PBE run on (10-10)-oriented hcp Pt surface (space group P6_3/mmc, hexagonal), 4.8 Å thick layer finished: work function = 5.56 eV; vs experiment: Pt (Fm-3m): work function = 5.32 eV (Richardson plot, thermionic emission)
PBEsol run on (110)-oriented ordered Ta0.25Nb0.75 surface (space group Fm-3m, cubic), 9.3 Å thick layer finished: work function = 4.69 eV
PBEsol run on ZrTiCoSi2 (space group I-4m2), (100) surface, 7.6 Å film finished: work function = 4.14 eV
PBEsol run on (101)-oriented ε-TiH2 surface, 7.6 Å thick layer finished: work function = 4.22 eV
r2SCAN run on (100)-oriented Au3CuSn4 surface (space group C2/m, monoclinic), 16.1 Å thick layer finished: work function = 4.58 eV
PBE run on (010)-oriented MnP-type PtSi surface, 5.4 Å thick layer finished: work function = 4.79 eV; vs experiment: PtSi (Pnma): work function = 5.4 eV (300 K)
PBEsol run on Pb3Sn, (0001)-cut slab, ~11 Å thick, outermost Pb replaced by In (remark: doubtful) finished: work function = 4.24 eV
PBE run on beta-FeB (space group Pnma), (001) surface, 6.0 Å film finished: work function = 4.65 eV; vs experiment: FeB (Pnma): work function = 3.6 eV
AM05 run on (11-20)-oriented hcp Ti surface, 10.3 Å thick layer finished: work function = 3.18 eV; vs experiment: Ti (P63/mmc): work function = 4.33 eV (approximate)
r²SCAN+D3(BJ) run on (110)-oriented AgCd surface (space group Pm-3m, cubic), 4.7 Å thick layer finished: work function = 4.09 eV
PBE run on BiSbS3, neutral antimony-on-sulfur antisite (next to 1 Bi and 2 Sb) in a sheet, 20-atom supercell (remark: doubtful) finished: work function = 5.93 eV
LDA run on (11-20)-oriented R8 Ge surface, 17.5 Å thick hydrogen-passivated film (remark: doubtful) finished: work function = 3.88 eV
PBEsol run on TiNbO4 (space group I-4m2), (100) surface, 7.8 Å film finished: work function = 3.86 eV
PBE run on Nb2CN (space group R-3m), (11-20) surface, 7.8 Å film finished: work function = 3.74 eV
LDA run on (111)-oriented bcc Fe surface, 5.6 Å thick layer finished: work function = 4.39 eV; vs experiment: work function = 4.3 eV (single crystal, (111) face)
PBEsol run on vacancy-ordered double perovskite Cs2WCl6 (space group Fm-3m), (111) surface, 6.1 Å film finished: work function = 3.87 eV
PBEsol run on Cu, (111)-cut slab, ~10 Å thick, outermost Cu replaced by Sb finished: work function = 3.59 eV
PBEsol run on (010)-oriented ordered Zr0.5Ti0.5C surface (space group Pmmn, orthorhombic), 6.8 Å thick layer finished: work function = 4.17 eV
LDA run on ZrTiSe2Te2, neutral selenium-on-tellurium antisite (next to 1 Ti and 2 Zr) in a sheet, 36-atom supercell finished: work function = 5.21 eV
PBEsol run on NiSi, (001)-cut slab, ~9 Å thick, outermost Ni replaced by Pt finished: work function = 4.93 eV
PBE run on Ni2GeSi (space group Pmc21), (010) surface, 11.3 Å film finished: work function = 4.13 eV
PBEsol run on L12 TiCo3 (space group Pm-3m), (111) surface, 6.1 Å film finished: work function = 4.94 eV
HSE06 run on ScAg2, (100)-cut slab, thickness t ≈ 7 Å (remark: doubtful: this k-mesh is coarse for a metal) finished: work function = 3.74 eV
PBE run on Co2NiSi6 (space group P-3m1), (10-10) surface, 9.9 Å film finished: work function = 4.94 eV